compound	system	theory	remark	BDE(0 K) [eV]
vapor-phase elimination of atomic H from GeH4 to give GeH3	-	B2GP-PLYP-D3(BJ)//ωB97X-D3(BJ)	not checked against measurements	3.52
the gas-phase dissociation CuCl(NCMe) → Cu(NCMe) + Cl	NCMe: acetonitrile	r²SCAN-D4//ωB97X-D3(BJ)	not checked against measurements	5.18
Si + SiCl3 dissociation channel of the isolated Si(SiCl3) molecule	-	PBE0-D3(BJ)//ωB97X-D3(BJ)	not checked against measurements	2.80
vapor-phase elimination of atomic Cl from CuCl(PF3) to give Cu(PF3)	-	PBE0-D3(BJ)//ωB97X-D3(BJ)	not checked against measurements	4.90
reaction Hf(OH)3(g) → Hf(OH)2(g) + OH(g)	-	PBE0-D3(BJ)//ωB97X-D3(BJ)	not checked against measurements	5.48
reaction SnF(NH2)3(g) → SnF(NH2)2(g) + NH2(g)	-	CCSD(T)//ωB97X-D3(BJ)	not checked against measurements	3.19
gas-phase dissociation SiMe3(SMe) → SiMe3 + SMe	-	PBE0-D3(BJ)//ωB97X-D3(BJ)	not checked against measurements	3.73
gas-phase dissociation Ta(OEt)3 → Ta(OEt)2 + OEt	-	ωB97M-V//ωB97X-D3(BJ)	not checked against measurements; a ground state's spin is unsure; a structure keeps a stray imaginary mode	4.71
gas-phase dissociation TaF4(OtBu) → TaF4 + OtBu	-	ωB97M-V//ωB97X-D3(BJ)	not checked against measurements	4.78
gas-phase dissociation SnMe2Et → SnMeEt + CH3	-	B2GP-PLYP-D3(BJ)//ωB97X-D3(BJ)	not checked against measurements	1.59
reaction TaF2(OH)(g) → TaF2(g) + OH(g)	-	r²SCAN-D4//ωB97X-D3(BJ)	not checked against measurements; a ground state's spin is unsure	5.36
gas-phase dissociation Ga(NMe2)2 → Ga(NMe2) + NMe2	-	B2GP-PLYP-D3(BJ)//ωB97X-D3(BJ)	not checked against measurements	1.08
vapor-phase elimination of atomic Cl from GaCl3(NH3) to give GaCl2(NH3)	-	r²SCAN-D4//ωB97X-D3(BJ)	not checked against measurements	4.42
the gas-phase dissociation Ta(NtBu)Br → Ta(NtBu) + Br	-	r²SCAN-D4//ωB97X-D3(BJ)	not checked against measurements; includes a large, rough spin-orbit shift; a ground state's spin is unsure	4.20
gas-phase dissociation Ga(NMe3) → Ga + NMe3	-	CCSD(T)//ωB97X-D3(BJ)	not checked against measurements	0.51
vapor-phase elimination of atomic H from AsH2(SiH3) to give AsH(SiH3)	-	r²SCAN-D4//ωB97X-D3(BJ)	not checked against measurements	3.03